Calculated properties

Crystal	Case	Method	Remark	Result
hydroxylated monoclinic ZrO2(-111), with 4.5 bridging OH per nm²	surface Zr atom (bonded to 7 O and H; 1.7 Å below the adsorbate-free surface's top heavy atom) beside intact adsorbed trisilylamine, coverage 0.75 per nm²	r2SCAN ΔSCF on r2SCAN+rVV10 geometries	its lab check passed, but had no case like this; its calibration, in a metal, may not carry over; less sure for a transition metal in a compound	E_B(Zr 3d5/2) (adsorbate-free surface E_vac = 0, calibrated to one experimental line) 186.22 eV
Si3N4(0001) (β phase, NH2: 6.0 nm⁻², NH: 6.0 nm⁻²)	Zr atom (in a molecule with no bond to the surface; bonded to 4 N) of intact adsorbed Zr(NEtMe)4, coverage 0.67 per nm²	HSE06 ΔSCF on r2SCAN+rVV10 geometries	its lab check passed, but had no case like this; its calibration, in a metal, may not carry over; less sure for a transition metal in a compound	E_B(Zr 3d5/2) (adsorbate-free surface E_vac = 0, calibrated to one experimental line) 184.61 eV
(2×1)-reconstructed Si(100) surface with one Si–NH2 and one Si–H per dimer, all Si–NH2 on the same side of the row	Zr atom (bonded to 4 N, and to N of the surface) of intact adsorbed Zr(NMe2)4, coverage 0.85 per nm²	HSE06 ΔSCF on r2SCAN+rVV10 geometries	its lab check passed, but had no case like this; its calibration, in a metal, may not carry over; less sure for a transition metal in a compound	E_B(Zr 3d5/2) (adsorbate-free surface E_vac = 0, calibrated to one experimental line) 184.22 eV
clean (001)-oriented C54 TiSi2 surface	Zr atom (in C9H17N2Zr; bonded to 2 N and 5 C, and to 2 Si and Ti of the surface) of reacted ZrCp(NMe2)3 (split into C9H17N2Zr (on Si and Ti) and C2H6N (on Ti)), coverage 0.64 per nm²	PBEsol ΔSCF on r2SCAN+rVV10 geometries	its lab check passed, but had no case like this; the thin slab distorts; the surface is metastable, as it has a lower form; its calibration, in a metal, may not carry over; other products may be lower; less sure for a transition metal in a compound	Zr 3d5/2 core-level binding energy relative to E_F (calibrated against one experimental peak) 179.93 eV